| crystal | system | theory | remark | insertion energy of the intact molecule from the gas phase to a site beside the bond in the empty glass [eV] |
|---|---|---|---|---|
| OSG (SiCOH) with a Si-CH2-Si to Si-O-Si ratio of 1:3 (Si32C16O48H32 cell) | reaction Si-C + NH3 → Si-NH2 + H-C of one molecule with one Si-C bond, single typical site: bond length 1.87 Å, Si under attack with 2 O and 2 C neighbors, departing C with 2 H and 2 Si neighbors and angles to the bond of 109°, 110° and 111° | r²SCAN on r²SCAN+rVV10 geometries | not checked against measurements; the glass is a bond-switching model | -0.26 |
| Si36N22C28H54 model of a-SiCN:H at 39 at% H | reaction Si-N + HCl → Si-Cl + H-N of one molecule with one Si-N bond, at one 1.79 Å bond picked for a low product and as typical, with the attacked Si bonded to 4 N, and the leaving N to 3 Si at angles of 112° and 127° to the bond | r²SCAN on r²SCAN+rVV10 geometries | not checked against measurements; the glass is a bond-switching model | -0.12 |
| a-TiO2 | reaction Ti-O + H2 → Ti-H + H-O of one molecule with one Ti-O bond, representative scissile bond of 1.92 Å, attacked Ti center 6-fold coordinated by O, departing O 3-fold by Ti, angled 97° and 155° from that bond | rev-vdW-DF2 on r²SCAN+rVV10 geometries | not checked against measurements; a learned potential made the glass; other bonds change too; the search is unsure in glasses with a metal | 0.70 |
| hydrogenated amorphous silicon carbonitride (SiCN:H) with 21% H (modelled as Si46N32C26H28) | reaction Si-H + H2O → Si-OH + H2 of one molecule with one Si-H bond, at one 1.48 Å bond picked as typical, with the attacked Si bonded to 1 H, 1 N and 2 C, and the leaving H to 1 Si | rev-vdW-DF2 on r²SCAN+rVV10 geometries | not checked against measurements; the glass is a bond-switching model; this glass's gap and easiest reactions may be those of defects | -0.45 |
| hydrogenated amorphous silicon nitride (SiN:H) with 20% H (modelled as Si44N62H26) | reaction Si-N + CH3OH → Si-OCH3 + H-N of one molecule with one Si-N bond, at one 1.79 Å bond picked for a low transition state and for a low product, with the attacked Si bonded to 1 H and 3 N, and the leaving N to 1 H and 2 Si at angles of 109° and 136° to the bond | r²SCAN on r²SCAN+rVV10 geometries | not checked against measurements; the glass is a bond-switching model; includes a lasting rearrangement of the glass | 0.55 |
| a-HfSiO4 | reaction Si-O + H2 → Si-H + H-O of one molecule with one Si-O bond, at a representative 1.65 Å Si–O bond, with the attacked Si coordinated by 4 O, and the leaving O by 1 Si and 2 Hf at 95° and 127° to that bond | rev-vdW-DF2 on r²SCAN+rVV10 geometries | not checked against measurements; a learned potential made the glass; the search is unsure in glasses with a metal | -0.03 |
| silicon-rich hydrogenated amorphous silicon nitride (SiN:H) with 13% H (modelled as Si52N56H16) | reaction Si-N + H2O → Si-OH + H-N of one molecule with one Si-N bond, at one 1.73 Å bond picked as typical, with the attacked Si bonded to 1 H, 2 N and 1 Si, and the leaving N to 3 Si at angles of 108° and 127° to the bond | rev-vdW-DF2 on r²SCAN+rVV10 geometries | not checked against measurements; the glass is a bond-switching model; other bonds change too | -0.54 |
| organosilicate glass (SiCOH) with one methyl group to three Si (modelled as Si30C10O55H30) | reaction Si-O + HCl → Si-Cl + H-O of one molecule with one Si-O bond, at one 1.62 Å bond picked as typical, with the attacked Si bonded to 4 O, and the leaving O to 2 Si at an angle of 137° to the bond | PBE0-D3(BJ) on r²SCAN+rVV10 geometries | not checked against measurements; the glass is a bond-switching model | -0.14 |
| amorphous GeS2 | reaction S-S + HF → S-F + H-S of one molecule with one S-S bond, at one 2.05 Å bond picked for a low transition state and as typical, with the attacked S bonded to 1 S and 1 Ge, and the leaving S to 1 S and 1 Ge at an angle of 100° to the bond | r²SCAN on r²SCAN+rVV10 geometries | not checked against measurements; a learned potential made the glass | -0.26 |
| amorphous SiOCN network in which 11% of the atoms are hydrogen (simulation cell Si40O40N18C10H14) | reaction Si-O + H2O → Si-OH + H-O of one molecule with one Si-O bond, one representative bond, r = 1.66 Å, attacked atom Si (neighbors O ×2, N ×1, C ×1), leaving atom O (neighbors Si ×2, bond angle 120°) | r²SCAN on r²SCAN+rVV10 geometries | not checked against measurements; the glass is a bond-switching model | -0.31 |
| amorphous SiBCN network in which 8% of the atoms are hydrogen (simulation cell Si28B24N54C8H10) | reaction Si-N + HF → Si-F + H-N of one molecule with one Si-N bond, attack on Si bonded to 3 N and 1 C, at one 1.8 Å bond chosen for a low-energy TS, the leaving N linking 3 Si with angles of 100° and 107° to that bond | r²SCAN on r²SCAN+rVV10 geometries | not checked against measurements; the glass is a bond-switching model; this glass's gap and easiest reactions may be those of defects | -0.76 |
| a-Ta2O5 | reaction Ta-O + HF → Ta-F + H-O of one molecule with one Ta-O bond, one typical bond, r = 1.84 Å, θ(Ta–O–Ta) = 145°, nearest neighbors of attacked Ta: 6 O, of leaving O: 2 Ta | r²SCAN+rVV10 | not checked against measurements; a learned potential made the glass; the search is unsure in glasses with a metal | -0.17 |
| amorphous porous organosilicate (SiCOH) with a 2:3 molar ratio of methyl groups to silicon (Si27C18O45H54 structural model) | reaction Si-CH3 + HCl → Si-Cl + CH4 of one molecule with one Si-CH3 bond, single typical site: bond length 1.83 Å, Si under attack with 3 O and 1 C neighbors, departing C with 3 H and 1 Si neighbors and angles to the bond of 110°, 111° and 111° | r²SCAN+rVV10 | not checked against measurements; the glass is a bond-switching model | -0.40 |
| amorphous SiO_x network with stoichiometry x = 1.75 (represented by Si40O70) | reaction Si-O + NH3 → Si-NH2 + H-O of one molecule with one Si-O bond, one typical bond, r = 1.61 Å, θ(Si–O–Si) = 142°, nearest neighbors of attacked Si: 4 O, of leaving O: 2 Si | rev-vdW-DF2 on r²SCAN+rVV10 geometries | not checked against measurements; the glass is a bond-switching model; other bonds change too | -0.48 |
| glassy phosphosilicate network of composition Si32P4O74 with 0.125 P atoms per Si | reaction P-O + HF → P-F + H-O of one molecule with one P-O bond, scissile bond of 1.59 Å chosen to give a low-energy product, attacked P center 4-fold coordinated by O, departing O 2-fold by P with a bond angle of 132° | r²SCAN on r²SCAN+rVV10 geometries | not checked against measurements; the glass is a bond-switching model | -0.59 |
| a-Y2Si2O7 | reaction Si-O + H2O → Si-OH + H-O of one molecule with one Si-O bond, for one 1.62 Å Si–O bond chosen for a low-energy transition state, attacked Si bonded to 4 O, leaving O bonded to 1 Si and 2 Y at 94° and 126° to that bond | PBE0-D3(BJ) on r²SCAN+rVV10 geometries | not checked against measurements; a learned potential made the glass; other bonds change too; the search is unsure in glasses with a metal | -1.04 |
| a-Si2N2O | reaction Si-O + H2O → Si-OH + H-O of one molecule with one Si-O bond, representative scissile bond of 1.64 Å, attacked Si center bearing 1 O and 3 N, departing O 2-fold coordinated by Si with a bond angle of 128° | rev-vdW-DF2 on r²SCAN+rVV10 geometries | not checked against measurements; a learned potential made the glass | -0.05 |
| BPSG with an atomic ratio B:P:Si = 3:2:14 (modeled as Si28B6P4O75) | reaction Si-O + NH3 → Si-NH2 + H-O of one molecule with one Si-O bond, for one reaction site picked to give a low-energy transition state, where O joining 1 P and 1 Si at 123° is displaced from Si bonded to 4 O, breaking a 1.66 Å bond | rev-vdW-DF2 on r²SCAN+rVV10 geometries | not checked against measurements; the glass is a bond-switching model; other bonds change too; includes a lasting rearrangement of the glass | -0.68 |
| fluorinated silicate glass (SiOF) containing 7 at.% F (Si36F8O68 cell) | reaction Si-F + HBr → Si-Br + HF of one molecule with one Si-F bond, scissile bond 1.58 Å, one site picked for a low-lying TS, Si reaction center bound to 1 F and 3 O, departing F bound to 1 Si | PBE0-D3(BJ) on r²SCAN+rVV10 geometries | not checked against measurements; the glass is a bond-switching model | -0.46 |
| a-SiO2 | reaction Si-O + NH3 → Si-NH2 + H-O of one molecule with one Si-O bond, one typical bond, r = 1.61 Å, θ(Si–O–Si) = 158°, nearest neighbors of attacked Si: 4 O, of leaving O: 2 Si | rev-vdW-DF2 on r²SCAN+rVV10 geometries | not checked against measurements; a learned potential made the glass; other bonds change too | -0.60 |
| amorphous SiO2 with one OH group to six Si (modelled as Si36O75H6) | reaction Si-O + HF → Si-F + H-O of one molecule with one Si-O bond, at one 1.62 Å bond picked as typical, with the attacked Si bonded to 4 O, and the leaving O to 2 Si at an angle of 142° to the bond | rev-vdW-DF2 on r²SCAN+rVV10 geometries | not checked against measurements; the glass is a bond-switching model | -0.51 |
| hydrogenated amorphous silicon carbide (SiC:H) with 42% H (modelled as Si40C44H60) | reaction Si-C + H2O → Si-OH + H-C of one molecule with one Si-C bond, at one 1.92 Å bond picked for a low transition state, with the attacked Si bonded to 1 H and 3 C, and the leaving C to 4 Si at angles of 82°, 110° and 130° to the bond | PBE0-D3(BJ) on r²SCAN+rVV10 geometries | not checked against measurements; the glass is a bond-switching model | 0.03 |
| a-As2Se3 | reaction As-As + H2O → As-OH + H-As of one molecule with one As-As bond, at one 2.52 Å bond picked for a low transition state, with the attacked As bonded to 2 Se and 1 As, and the leaving As to 2 Se and 1 As at angles of 86° and 96° to the bond | r²SCAN+rVV10 | not checked against measurements; a learned potential made the glass; includes a lasting rearrangement of the glass | 0.48 |
| Si22C22O33H66 model of organosilicate glass (SiCOH) with a methyl-to-silicon ratio of 1 | reaction Si-O + NH3 → Si-NH2 + H-O of one molecule with one Si-O bond, representative scissile bond of 1.63 Å, attacked Si center bearing 3 O and 1 C, departing O 2-fold coordinated by Si with a bond angle of 148° | r²SCAN+rVV10 | not checked against measurements; the glass is a bond-switching model | -0.06 |
| Si42C10O64 model of amorphous silicon oxycarbide containing 9 at.% carbon and no hydrogen | reaction Si-O + HCl → Si-Cl + H-O of one molecule with one Si-O bond, representative scissile bond of 1.67 Å, attacked Si center bearing 3 O and 1 C, departing O 2-fold coordinated by Si with a bond angle of 131° | rev-vdW-DF2 on r²SCAN+rVV10 geometries | not checked against measurements; the glass is a bond-switching model | -0.51 |
| amorphous Si4O5N2 | reaction Si-N + HF → Si-F + H-N of one molecule with one Si-N bond, at one 1.71 Å bond picked as typical, with the attacked Si bonded to 1 O and 3 N, and the leaving N to 3 Si at angles of 113° and 119° to the bond | r²SCAN+rVV10 | not checked against measurements; a learned potential made the glass | -0.53 |
| a-Hf2Si2O5N2 | reaction Hf-O + H2O → Hf-OH + H-O of one molecule with one Hf-O bond, at one 1.89 Å bond picked as typical, with the attacked Hf bonded to 3 O and 2 N, and the leaving O to 1 Si and 1 Hf at an angle of 157° to the bond | r²SCAN on r²SCAN+rVV10 geometries | not checked against measurements; a learned potential made the glass; the search is unsure in glasses with a metal | -0.27 |
| a-MgSiO3 | reaction Si-O + H2O → Si-OH + H-O of one molecule with one Si-O bond, attack on Si with 4 O ligands, at one bond of length 1.55 Å selected for a low TS, leaving O attached to 1 Si and 1 Mg at 151° relative to the bond | PBE0-D3(BJ) on r²SCAN+rVV10 geometries | not checked against measurements; a learned potential made the glass; other bonds change too; the search is unsure in glasses with a metal | -0.50 |